At the G0W0+BSE level, F1 O1 P1 [Pna21, no. 33] shows a binding energy of the lowest direct exciton of 1.212 eV, an energy of the lowest bright exciton of 5.026 eV and a refractive index at 589 nm with excitons of 1.691.
According to r²SCAN, Al1 As2 Ga2 In1 N2 [Pm, no. 6] has a lowest optical phonon at the zone centre (negative if imaginary) of 56.13 cm⁻¹.